Calculated properties

1. Si at the Σ3 symmetric tilt boundary with (112) boundary plane and [1-10] tilt axis in fcc Cu, substituting for Cu on the boundary plane, one solute atom per 0.63 nm²: r2SCAN meta-GGA (remark: this method missed its lab check) E_seg vs. substitutional solute in bulk Cu (E_seg < 0: segregation favored) -0.05 eV